Calculated properties

Calculations on a thin (0001)-oriented layer of tellurium (thickness ≈ 12 Å, Se substituted for the outermost Te) with GGA-PBEsol (remark: doubtful) yield a density of states within about 0.2 eV of the Fermi energy of 0.094 states/eV per atom.
Calculations on a (001)-oriented cubic tantalum carbide surface (11.1-Å-thick slab) with GGA-PBEsol yield a density of states within about 0.2 eV of the Fermi energy of 0.329 states/eV per atom.
With GGA-PBEsol, we obtain for a (11-20)-oriented rhombohedral NiHgAl4 surface [R-3m, No. 166] (6.2-Å-thick slab) a density of states within about 0.2 eV of the Fermi energy of 0.466 states/eV per atom.
Calculations on a (100) film of Pt2GeSi (about 7 Å thick (on the ordered crystal's own axes), with Sn for the outermost Ge) with RPBE yield a density of states within about 0.2 eV of the Fermi energy of 0.397 states/eV per atom.
With GGA-PBE, we obtain for a (110)-oriented B2 CoFe surface [Pm-3m, No. 221] (6.0-Å-thick slab) (remark: doubtful) a density of states within about 0.2 eV of the Fermi energy of 0.802 states/eV per atom.
Calculations on a thin (111)-oriented layer of indium (thickness ≈ 10 Å, Pb substituted for the outermost In) with PBEsol+D3 (remark: doubtful) yield a density of states within about 0.2 eV of the Fermi energy of 0.448 states/eV per atom.
Calculations on monoclinic Ni2GeSi [P2_1/m, No. 11] with GGA-PBE yield a density of states within about 0.2 eV of the Fermi energy of 0.265 states/eV per atom.
With GGA-PBE, we obtain for rhombohedral Nb2CO [R-3m, No. 166] a density of states within about 0.2 eV of the Fermi energy of 0.298 states/eV per atom.
Calculations on a (110)-oriented orthorhombic HfTiSi4 surface [F222, No. 22] (8.5-Å-thick slab) with RPBE yield a density of states within about 0.2 eV of the Fermi energy of 0.600 states/eV per atom.
Calculations on a (10-10)-oriented hexagonal ScHf5 surface [P-62m, No. 189] (14.3-Å-thick slab) with r2SCAN meta-GGA yield a density of states within about 0.2 eV of the Fermi energy of 0.675 states/eV per atom.
Calculations on B11 TiAg with GGA-PBEsol (remark: doubtful) yield a density of states within about 0.2 eV of the Fermi energy of 0.496 states/eV per atom and an average v_F of 3.607 10⁵ m/s.
Calculations on inverse Heusler Mn2CoSi [F-43m, No. 216] with DFT-LDA (remark: doubtful) yield a density of states within about 0.2 eV of the Fermi energy of 0.740 states/eV per atom, an average v_F of 1.412 10⁵ m/s, a spin polarisation in the vicinity of the Fermi level of 97.66 % and a maximum local spin moment of 2.908 μB.
Calculations on a (11-20)-oriented rhombohedral RuIr surface [R-3m, No. 166] (8.1-Å-thick slab) with PW91 yield a density of states within about 0.2 eV of the Fermi energy of 1.356 states/eV per atom.
Calculations on the (100) surface of TiAl4 [C2/m] (10.8 Å film) with GGA-PBE yield a density of states within about 0.2 eV of the Fermi energy of 0.550 states/eV per atom.
With GGA-PBEsol, we obtain for a (010)-oriented orthorhombic MnFe3 surface [Cmmm, No. 65] (3.9-Å-thick slab) (remark: doubtful) a density of states within about 0.2 eV of the Fermi energy of 0.967 states/eV per atom, a spin polarisation in the vicinity of the Fermi level of -19.56 % and a maximum local spin moment of 2.492 μB.
Calculations on a (001)-oriented α-molybdenum disilicide surface (7.9-Å-thick slab) with DFT-LDA yield a density of states within about 0.2 eV of the Fermi energy of 0.539 states/eV per atom.
Calculations on a (10-10) film of Nb2C (about 8 Å thick) with DFT-LDA yield a density of states within about 0.2 eV of the Fermi energy of 0.850 states/eV per atom.
Calculations on a (001)-oriented rock-salt zirconium nitride surface [Fm-3m, No. 225] (13.7-Å-thick slab) with GGA-PBEsol yield a density of states within about 0.2 eV of the Fermi energy of 0.298 states/eV per atom.
Calculations on a (010)-oriented orthorhombic Ag2CuAl2 surface [Immm, No. 71] (5.9-Å-thick slab) with r2SCAN meta-GGA yield a density of states within about 0.2 eV of the Fermi energy of 0.442 states/eV per atom.
With GGA-PBEsol, we obtain for a (110)-oriented tetragonal NbZrCN surface [P4/mmm, No. 123] (6.7-Å-thick slab) a density of states within about 0.2 eV of the Fermi energy of 0.423 states/eV per atom.
Calculations on Pb3C2Ge [P3m1] with r2SCAN meta-GGA yield a density of states within about 0.2 eV of the Fermi energy of 0.227 states/eV per atom.
Calculations on a (100)-oriented tetragonal TiMoN surface [I-4m2, No. 119] (6.4-Å-thick slab) with DFT-LDA yield a density of states within about 0.2 eV of the Fermi energy of 0.888 states/eV per atom.
With vdW-DF-cx, we obtain for tetragonal RuCoSi2 [P4/mmm, No. 123] a density of states within about 0.2 eV of the Fermi energy of 0.451 states/eV per atom and an average v_F of 3.911 10⁵ m/s.
Calculations on VC [P-6m2] with r2SCAN meta-GGA yield a density of states within about 0.2 eV of the Fermi energy of 0.355 states/eV per atom, an average v_F of 3.795 10⁵ m/s, a spin polarisation in the vicinity of the Fermi level of 5.34 % and a maximum local spin moment of 0.766 μB.